- bare C54-phase TiSi₂(001), reaction MoCp2H2 → C10H11Mo* + H* (by C-H scission, with further changes of bonds; MoCp2H2 = bis(cyclopentadienyl)dihydridomolybdenum), 1.57 nm² supercell: r2SCAN+rVV10 (remark: the slab has a lower form) Bader atomic charge of the Ti atom taking part in the reaction, at the transition state 1.42 e, Bader atomic charge of the C atom taking part in the reaction, at the transition state -0.48 e, Bader atomic charge of the H atom taking part in the reaction, at the transition state -0.21 e
- clean TiN(100) surface, reaction HfCl4 → HfCl3* + Cl* at a full inhibitor layer of pyridine (bound by pyridine → C5H4N* + ½ H2; 4.5 per nm²), 1.78 nm² supercell: r2SCAN+rVV10 (remark: other bonds change too; the inhibitors move aside, over an unknown barrier) Bader atomic charge of the Ti atom taking part in the reaction, at the transition state 1.87 e, Bader atomic charge of the N atom taking part in the reaction, at the transition state -1.87 e, Bader atomic charge of the Hf atom taking part in the reaction, at the transition state 2.25 e, Bader atomic charge of the Cl atom taking part in the reaction, at the transition state -0.70 e
- a-TiO₂ (4.1 OH/nm²), reaction EtOH → OEt* + H* (by O-H scission; EtOH = ethanol), 1.46 nm² supercell: r2SCAN+rVV10 (remark: one patch of a glass that a learned potential made; the saddle may be that of another motion) Bader atomic charge of the Ti atom taking part in the reaction, at the transition state 2.33 e, Bader atomic charge of the H atom taking part in the reaction, at the transition state 0.61 e
- bare tetragonal SrTiO3(001), TiO2-ended, etch step CH3F(g) → CH3 (on 1 O) + F (on 1 Ti) (CH3F breaking its C-F bond), 1.21 nm² cell: r2SCAN+rVV10 q_TS(Ti) of the reacting atom (Bader) 2.36 e, q_TS(O) of the reacting atom (Bader) -1.18 e, q_TS(C) of the reacting atom (Bader) 0.15 e, q_TS(F) of the reacting atom (Bader) -0.65 e